## atomic N adsorbed on bare α-quartz SiO2(0001), closed by siloxane bridges, coverage 0.70 per nm², reacted: NO (with O from the surface, on Si)
ωB97M-V//r2SCAN+rVV10 results
remark: not checked against measurements; other products may be lower
reactive adsorption energy from the gas (negative if exothermic): -0.26 eV